r2SCAN on HSE06 geometries run on baddeleyite-type HfO2, Nb-Ba pair (NbHf–BaHf), charge -2, spin 1/2, about C1 symmetry, nucleus: Ba with 7 O at 2.37 to 2.59 Å, part of the defect, 3.34 Å from the atom with the most spin (remark: the isotropic part lacks core polarization) finished: isotropic ¹³⁷Ba hyperfine coupling a = -3.57 MHz, anisotropic ¹³⁷Ba hyperfine parameter b (A∥ = a + 2b) = 0.48 MHz